RbKAu2SeS [Amm2, No. 38] by MACE-MPA-0 (machine-learned potential) => energy relative to the composition-weighted average of RbKAu2S2 and RbKAu2Se2 in their Amm2 forms 1.658 meV atom⁻¹